Task: estimate the PET-OMAD-S (machine-learned potential) result for Bi substituting for Nb (12-fold site) in Nb5Te4 (space group I4/m) (1 in 15).
Answer: energy of substitution 2.43 eV

Task: estimate the r²SCAN result for Sr₈Sn₄PO₁₅ (space group Cmm2).
Answer: maximum local spin moment 0.503 μB

Task: estimate the GGA-PBEsol result for Re substituting for Al in A15 Nb3Al (space group Pm-3n) (1 in 8).
Answer: energy of substitution -0.39 eV

Q: What does GGA-PBEsol give for V_Co⁰ in TiCoAgAl (space group P4mm) (32-atom simulation cell)?
A: The density of states N(E) averaged over approximately E_F ± 0.4 eV is 0.799 states/eV per atom, the spin polarisation in the vicinity of the Fermi level is 5.09 % and the maximum local spin moment is 0.496 μB.

Task: estimate the GGA-PBEsol result for the CuIn₆Sb₂(101̄0) surface (space group P6̄2m) (13.6-Å-thick slab).
Answer: specific surface energy 0.39 J/m2

Task: estimate the GGA-PBEsol result for a neutral Y-on-Al antisite in MgY2AlN (space group P4/mmm) (30-atom cell).
Answer: density of states N(E) averaged over approximately E_F ± 0.4 eV 0.544 states/eV per atom

Q: What does r²SCAN give for the (11-20) surface of Fe2Co (space group P-6m2) (3.6 Å film)?
A: The net magnetic moment μ is 2.67 μ_B/atom.

Q: What does GGA-PBEsol give for V_Pd⁰ in Ti₄Co₃Pd (space group R3̄m) (32-atom simulation cell)?
A: The density of states N(E) averaged over approximately E_F ± 0.4 eV is 1.216 states/eV per atom, the spin polarisation in the vicinity of the Fermi level is 4.89 % and the maximum local spin moment is 0.907 μB.

Task: estimate the GGA-PBEsol result for the Lu₂TlF₇(100) surface (space group Cmmm) (6.9-Å-thick slab).
Answer: E_vac − E_CBM 2.43 eV

Q: What does GGA-PBEsol give for the (10-10) surface of Ba5Ca (space group P-62m) (6.4 Å film) (remark: doubtful: the cells may differ in a second way, such as a distortion that only some of them made, so their differences needn't come from the stated change)?
A: The workfunction is 2.40 eV.

Q: What does EAM (force field) give for Ag₂Cu₅ (space group R3̄m)?
A: The bulk elastic modulus is 144 GPa.

Task: estimate the r²SCAN result for the Sr₃Bi₂(112̄0) surface (space group P3̄m1) (5.6-Å-thick slab).
Answer: specific surface energy 0.52 J/m2